DFT results

crystal	space group	case	measured	functional	remark	result
ordered NbAs0.5P0.5	Imm2	-	-	GGA-PBEsol	-	volume 16 Å³ per atom
PdNiSi2	Pmn21	+0.5% uniaxial strain parallel to [001]	-	MACE-MPA-0 (machine-learned potential)	-	energy relative to the unstrained cell 0.150 meV/atom; uniaxial stress, positive in tension 0.711 GPa
In2Al5As5Sb2	R3m	biaxial ε∥ = -1%, (0001) plane	-	GGA-PBE	-	strain normal to the (0001) plane 0.520 %
LiAgSbNbO6	R3	-	-	GGA-PBEsol	-	theoretical smallest direct gap 1.562 eV
Ga2AlP3	I-4m2	biaxial ε∥ = +1.5%, (001) plane	-	MACE-MPA-0 (machine-learned potential)	-	volume 21 Å³ per atom
BaSrTi2O6	P4/mmm	+1% uniaxial strain parallel to [001]	-	rigid-ion Morse (force field)	-	volume 12 Å³ per atom
LuYTa2O8	C2	-	-	GGA-PBE	-	density 8.440 g/cm³; mean distance to the nearest neighbour 1.969 Å; lattice constant a 7.005 Å; lattice constant b 11.02 Å; lattice constant c 5.079 Å; β of the conventional cell 130.8 °
WSn2ReS8	P3m1	-	-	PBE+D3(BJ)	-	energy of formation -0.4 eV per atom
ordered Ge0.3Si0.7	Cm	+1.2% uniaxial strain parallel to [100]	Ge0.3Si0.7 (alloy, amorphous): optical gap 1.55 eV (film, hydrogenated (a-Si1-xGex:H), glow discharge)	GGA-PBE	-	theoretical band gap 0.4 eV
cubic Ag2O	Pn-3m	-	band gap 1.35 eV (approximate)	HSE	-	theoretical smallest direct gap 1.240 eV
Co2InSb	C2/m	biaxial ε∥ = -3%, (100) plane	-	GGA-PBEsol	-	longest distance from Sb to its first shell of neighbours 2.622 Å; strain normal to the (100) plane 2.913 %
Hf3ZrCN3	R3m	-	-	GGA-PBE	-	lattice constant a 3.240 Å; lattice constant c 31.75 Å; density 11.75 g/cm³; mean distance to the nearest neighbour 2.269 Å; shortest distance from Zr to its first shell of neighbours 2.304 Å; longest distance from Zr to its first shell of neighbours 2.357 Å
AuCu3-type YSn3	Pm-3m	-3.6% uniaxial strain along [111]	-	optB88-vdW	-	mean Fermi velocity 6.527 10⁵ m/s; energy relative to the unstrained cell 5.532 meV/atom; uniaxial stress, positive in tension -1.943 GPa
MgRuP2	R3m	-	-	GGA-PBE	-	volume 21 Å³ per atom
rhombohedral KNbO3	R3m	started as R3c	-	HSE06+D3(BJ)	-	theoretical band gap 3.5 eV
ordered Mg0.5Zn0.5O	R3m	+2.4% strain along [11-20], no Poisson relaxation	-	GGA-PBE	-	mean distance to the nearest neighbour 2.003 Å; shortest distance from Zn to its first shell of neighbours 2.012 Å; longest distance from Zn to its first shell of neighbours 2.032 Å
ordered InP0.5As0.5	R3m	biaxial ε∥ = +1.2%, (11-20) plane	-	GGA-PBE	-	volume 28 Å³ per atom
CaB6	Pm-3m	-1.5% uniaxial strain along [001]	-	r2SCAN+D3(BJ)	-	energy relative to the unstrained cell 3.282 meV/atom; uniaxial stress, positive in tension -6.989 GPa
Ge	-	two-dimensional crystal	-	GGA-PBEsol	doubtful	work function 4.6 eV
NaF2	-	two-dimensional crystal	-	HSEsol	doubtful: this k-mesh is coarse for a metal	work function 6.8 eV
RuNbO4	Cmmm	+1.6% uniaxial strain along [100]	-	HSEsol	-	net moment 0.2 μB per atom
GeSi2N4	Cc	+2% biaxial strain in the (001) plane	-	PBEsol+D3(BJ)	-	theoretical smallest direct gap 3.027 eV
NbWSe4	C2/m	-	-	GFN1-xTB (tight binding)	-	density of states within about 0.4 eV of the Fermi level 0.642 states/eV per atom
Al2Nb	P6/mmm	-	-	GGA-PBEsol	-	density 5.080 g/cm³; mean distance to the nearest neighbour 2.646 Å; lattice constant a 4.449 Å; lattice constant c 2.801 Å; mean distance from the Nb site to its 14 nearest neighbours 2.908 Å
Al3PAs2	P3m1	-	-	GGA-PBEsol	-	lowest optical phonon at the zone centre (negative if imaginary) 65.40 cm⁻¹; mean electronic relative permittivity 9.108; long-wavelength refractive index (mean over directions) 3.018; birefringence (extraordinary less ordinary index) -0.002
TaMoCSi	R3m	+1.6% biaxial strain in the (0001) plane	-	MS2	-	density of states within about 0.2 eV of the Fermi level 0.778 states/eV per atom; mean Fermi velocity 3.703 10⁵ m/s
PbSnSSe	P4/mmm	-	-	LAK	-	volume 29 Å³ per atom
molybdomenite (PbSeO3)	-	under biaxial strain of +1.6% in the (001) plane, other dimensions fixed	-	rVV10	without LO-TO splitting	top optical phonon 720 cm⁻¹
WIr3O8	R-3	biaxial ε∥ = +2.4%, (0001) plane	-	GGA-PBE	-	density of states within about 0.4 eV of the Fermi level 0.254 states/eV per atom
In8Te3Se3S2	P3m1	-	-	MS2	doubtful: it includes the strain energy of another functional's geometry	energy of formation -0.4 eV per atom
CdS	P63mc	+1% biaxial strain in the (10-10) plane, other dimensions held	-	SevenNet-l3i5 (machine-learned potential)	-	energy relative to the unstrained cell 1.897 meV/atom; mean in-plane stress, positive in tension 1.140 GPa
AuLaSSe	Amm2	at a pressure of 1 GPa	-	GGA-PBE	-	density of states within about 0.2 eV of the Fermi level 0.209 states/eV per atom; mean Fermi velocity 9.038 10⁵ m/s